We ran DFT-HSE06 on Mn on the Mg site in MgN$_2$H$_6$Cl$_2$ (space group C2/m) (remark: The perfect crystal gains by a distortion that a defect or a carrier set off in another calculation, so it is probably unstable at 0 K, and these numbers are for the undistorted form) and found that its (+1/0) CTL above the VBM is 1.53 eV and its (+1/0) CTL below the CBM is 4.84 eV.

We ran r2SCAN with HSE06 band edges on an interstitial H atom in ordered GaAs$_{0.25}$P$_{0.75}$ (space group P$\bar{4}$3m) and found that its (+1/−1) CTL above the VBM is 1.11 eV and its (+1/−1) CTL below the CBM is 0.83 eV.

When interstitial H in SrThBr6 (space group Pmma) is calculated with DD-RSH-CAM, the (+1/−1) CTL above the VBM is 2.92 eV and the (+1/−1) CTL below the CBM is 1.91 eV.

We ran r2SCAN with HSE06 band edges on Zn on Y's site in Y2ZnS4 (space group Pnma) (site 4a at 0 0 0) and found that its (+3/0) CTL above the VBM is 0.58 eV, its (+3/0) CTL below the CBM is 2.80 eV, its (0/−1) CTL above the VBM is 0.72 eV and its (0/−1) CTL below the CBM is 2.66 eV.

When N on the S site in Sc$_2$ZnS$_4$ (space group Fd$\bar{3}$m) is calculated with r2SCAN with HSE06 band edges, the (+1/−1) CTL above the VBM is 0.23 eV and the (+1/−1) CTL below the CBM is 1.34 eV.

We ran DFT-HSE06 on Al on the Be site in BeZn$_3$Te$_4$ (space group I$\bar{4}$2m) and found that its (+1/−1) CTL above the VBM is 2.28 eV and its (+1/−1) CTL below the CBM is 0.50 eV.

When Cl on O's site in berlinite (AlPO4) (space group P3121) (site 6c at 0.16 0.74 0.78) is calculated with r2SCAN with HSE06 band edges, the (+1/−1) CTL above the VBM is 5.07 eV and the (+1/−1) CTL below the CBM is 2.64 eV.

We ran r2SCAN with HSE06 band edges on F on O's site in LaZnSbO (space group P4/nmm) (remark: further charges may be stable) and found that its (+1/0) CTL above the VBM is 0.58 eV and its (+1/0) CTL below the CBM is 0.00 eV.

We ran DFT-HSE06 on Sn on the Bi site in Bi$_2$PdRuHf$_2$ (space group I$\bar{4}$2d) and found that its (0/−1) CTL above the VBM is 0.00 eV and its (0/−1) CTL below the CBM is 0.55 eV.

When interstitial Pb in galena (PbS) (space group Fm-3m) is calculated with DFT-HSE06 (remark: further charges may be stable), the (+2/+1) CTL above the VBM is 0.81 eV, the (+2/+1) CTL below the CBM is 0.00 eV, the (+1/0) CTL above the VBM is 0.81 eV and the (+1/0) CTL below the CBM is 0.00 eV.

We ran DFT-HSE06 on the complex formed by Li on the Ga site and C on the N site in alpha-GaN (remark: C_N–Li_Ga(+3) can rearrange into a lower defect; C_N–Li_Ga can rearrange into a lower defect) and found that its (+3/+1) CTL above the VBM is 1.43 eV and its (+3/+1) CTL below the CBM is 1.77 eV.

When an Al vacancy in Al$_2$CaBa$_2$As$_4$ (space group C2/m) is calculated with r2SCAN+rVV10 with HSE06 band edges (remark: further charges may be stable), the (0/−1) CTL above the VBM is 0.04 eV, the (0/−1) CTL below the CBM is 0.80 eV, the (−1/−2) CTL above the VBM is 0.82 eV and the (−1/−2) CTL below the CBM is 0.01 eV.

We ran r2SCAN+rVV10 with HSE06 band edges on Al on the Mg site in ordered Mg$_{0.5}$Cd$_{0.5}$Te$_{0.75}$Se$_{0.25}$ (space group C2) and found that its (+1/0) CTL above the VBM is 2.29 eV and its (+1/0) CTL below the CBM is 0.03 eV.

When interstitial Sr in ordered Sr$_{0.5}$Ca$_{0.5}$Se (space group P4/nmm) is calculated with r2SCAN+rVV10 with HSE06 band edges (remark: further charges may be stable), the (+2/+1) CTL above the VBM is 2.87 eV and the (+2/+1) CTL below the CBM is 0.13 eV.

We ran DFT-HSE06 on B on the O site in monoclinic ZrO$_2$ (crystallographic site 4e, x/a = 0.43, y/b = 0.17, z/c = 0.66) (remark: further charges may be stable) and found that its (+3/+1) CTL above the VBM is 3.68 eV, its (+3/+1) CTL below the CBM is 1.58 eV, its (+1/−1) CTL above the VBM is 4.48 eV, its (+1/−1) CTL below the CBM is 0.78 eV, its (−1/−3) CTL above the VBM is 4.72 eV and its (−1/−3) CTL below the CBM is 0.54 eV.

We ran DD-RSH-CAM on Cl on S's site in K2Ag4S3 (space group C2/m) (site 4i at 0.35 0 0.46) and found that its (+1/0) CTL above the VBM is 1.26 eV and its (+1/0) CTL below the CBM is 0.02 eV.